DFT results

NF3 on the 2×1 reconstructed Si(100) surface terminated by one Cl per dimer atom, coverage 0.85 × 10¹⁴ cm⁻², molecular state
functional: rev-vdW-DF2//r2SCAN+rVV10
remark: not checked against measurements; at best metastable, as a reacted form is lower in r2SCAN+rVV10
binding energy to the surface (negative if bound): -0.12 eV

MoOCl4 adsorbed on OH-terminated amorphous SiO2 (4.1 OH nm⁻²), coverage 0.69 × 10¹⁴ cm⁻², molecular state
functional: HSE06-D3//r2SCAN+rVV10
remark: the same calculation in r2SCAN+rVV10 missed its lab check; one small patch, and a learned potential made the glass; the surface is metastable, as it has a lower form
binding energy to the surface (negative if bound): -0.97 eV

O2 adsorbed on aminated monoclinic HfO2(001), with 3.8 bridging NH2 and 3.8 bridging OH per nm², coverage 0.95 × 10¹⁴ cm⁻², molecular state
functional: rev-vdW-DF2//r2SCAN+rVV10
remark: not checked against measurements; the surface is metastable, as it has a lower form
binding energy to the surface (negative if bound): -0.14 eV

WF6 adsorbed on fluorinated α-Al2O3(0001), with 15.3 bridging F per nm², coverage 0.73 per nm², intact
functional: ωB97M-V//r2SCAN+rVV10
remark: not checked against measurements
binding energy to the surface (negative if bound): -0.27 eV

SiMe3(NEt2) adsorbed on diamond(100)-(2×1), with one H on each dimer atom, coverage 0.99 × 10¹⁴ cm⁻², molecular state
functional: HSE06-D3//r2SCAN+rVV10
remark: not checked against measurements
binding energy to the surface (negative if bound): -0.61 eV

atomic F adsorbed on Si-terminated C49-TiSi2(021) (axes a < c < b)
functional: RPBE//rev-vdW-DF2
remark: the same calculation in rev-vdW-DF2 missed its lab check
ΔE_ads (negative for stable adsorption): -4.70 eV
formation energy w.r.t. HF(g) + H2(g): -1.02 eV

CH2CHCCH adsorbed on Al/Ir-terminated IrAl(110)
functional: r2SCAN+rVV10//rev-vdW-DF2
remark: the same calculation in rev-vdW-DF2 missed its lab check
ΔE_ads (negative for stable adsorption): -3.34 eV
formation energy w.r.t. CH4(g) + H2(g): 4.28 eV

Ni(iPr-dad)2 adsorbed on Ni-terminated δ-Ni2Si(100) (axes b < a < c), iPr-dad: 1,4-diisopropyl-1,4-diazabutadiene
functional: optB88-vdW//rev-vdW-DF2
remark: the same calculation in rev-vdW-DF2 missed its lab check
ΔE_ads (negative for stable adsorption): -2.31 eV
energy of formation from Ni(s), CH4(g), NH3(g) and H2(g): 13.09 eV

CH4 adsorbed on Ru/Si-terminated CsCl-type RuSi(110)
functional: rev-vdW-DF2
remark: this method missed its lab check
ΔE_ads (negative for stable adsorption): -0.13 eV

W(NtBu)2(NMe2)2 adsorbed on bare bixbyite In2O3(111), coverage 0.56 × 10¹⁴ cm⁻², molecular state
functional: HSE06-D3//r2SCAN+rVV10
remark: not checked against measurements
binding energy to the surface (negative if bound): -2.73 eV

HF adsorbed on β-Si3N4(0001) with 6.0 NH2 and 6.0 NH per nm², coverage 0.67 per nm², intact
functional: RPA+rSE@PBEsol//r2SCAN+rVV10
remark: not checked against measurements
binding energy to the surface (negative if bound): -0.70 eV

CH2 on clean CoSi2(111) with a Si-Co-Si trilayer termination, coverage 0.91 × 10¹⁴ cm⁻², molecular state
functional: RPBE
remark: not checked against measurements
binding energy to the surface (negative if bound): -3.98 eV

acetic acid adsorbed on fluorinated β-Ga2O3(010), with 2.9 terminal F and 8.7 bridging F per nm², coverage 0.73 × 10¹⁴ cm⁻², molecular state
functional: rev-vdW-DF2//r2SCAN+rVV10
remark: not checked against measurements; the surface is metastable, as it has a lower form
binding energy to the surface (negative if bound): -1.61 eV

atomic F adsorbed on Rh(111) precovered with 9.9 AlF per nm², 1.01 nm² cell
functional: optB88-vdW//rev-vdW-DF2
remark: the same calculation in rev-vdW-DF2 missed its lab check on clean surfaces; the layer rearranges into a higher form than its reference, and a lower one may exist
ΔE_ads (negative for stable adsorption): -2.33 eV
change in adsorption energy relative to the clean surface (positive = weaker binding): 1.41 eV

SnCl4 on the bare p(2×2)-reconstructed Ge(100) surface with buckled dimers, coverage 0.78 × 10¹⁴ cm⁻², molecular state
functional: rev-vdW-DF2//r2SCAN+rVV10
remark: the same calculation in r2SCAN+rVV10 missed its lab check; partly dissociated, with a bond stretched by over 18%; the gap nearly closes, so it's sensitive to the cell and method; at best metastable, as a reacted form is lower in r2SCAN+rVV10
binding energy to the surface (negative if bound): -3.17 eV

BuNH2 adsorbed on hydroxylated monoclinic ZrO2(-111), with 4.5 bridging OH per nm², coverage 0.75 × 10¹⁴ cm⁻², molecular state
functional: r2SCAN+rVV10
remark: not checked against measurements; a bond of the surface opens
binding energy to the surface (negative if bound): -1.56 eV

adsorbed POF3 on Co(0001)
functional: optB88-vdW//rev-vdW-DF2
remark: the same calculation in rev-vdW-DF2 missed its lab check; some starts fell apart, so it may be short-lived
ΔE_ads (negative for stable adsorption): -0.40 eV
energy of formation from H2O(g), PH3(g), HF(g) and H2(g): -2.32 eV

atomic O adsorbed on hydroxylated MgO(111), with 13.1 bridging OH per nm², θ = 1.09 nm⁻²
functional: RPBE-D3//r2SCAN+rVV10
remark: not checked against measurements; at best metastable, as a reacted form is lower in r2SCAN+rVV10
binding energy to the surface (negative if bound): -1.07 eV
ΔE_ads relative to ½ O2(g): 1.82 eV

Ru(C6H6)(chd) adsorbed on Ru(10-15) precovered with 11.8 H per nm², 1.69 nm² cell, chd: 1,3-cyclohexadiene
functional: rev-vdW-DF2
remark: this method missed its lab check on clean surfaces
ΔE_ads (negative for stable adsorption): -2.64 eV

CH2CCHC(CH2)OH(ads) on the mixed Sc–Si termination of ScSi(010) (unit cell edges c < a < b)
functional: rev-vdW-DF2
remark: this method missed its lab check
ΔE_ads (negative for stable adsorption): -2.97 eV
reaction energy to form it from the gases CH4, H2O and H2: 4.79 eV

acetylacetone (enol) adsorbed on a free monolayer of WSe2, coverage 0.66 × 10¹⁴ cm⁻², molecular state
functional: HSE06-D3//r2SCAN+rVV10
remark: not checked against measurements
binding energy to the surface (negative if bound): -0.74 eV

NO adsorbate on 4H-SiC(0001) with a complete Si–OH termination layer, coverage 1.02 × 10¹⁴ cm⁻², molecular state
functional: HSE06-D3//r2SCAN+rVV10
remark: not checked against measurements; an idealized termination
binding energy to the surface (negative if bound): -0.13 eV

HBr on Al/Sc-terminated Al3Sc(111)
functional: rev-vdW-DF2
remark: this method missed its lab check; some starts fell apart, so it may be short-lived
ΔE_ads (negative for stable adsorption): -0.41 eV

atomic Br on Br-precovered Mo(110) (6.2 Br/nm²), A = 1.12 nm²
functional: r2SCAN+rVV10//rev-vdW-DF2
remark: the same calculation in rev-vdW-DF2 missed its lab check on clean surfaces
ΔE_ads (negative for stable adsorption): -3.87 eV
change in adsorption energy relative to the clean surface (positive = weaker binding): 0.37 eV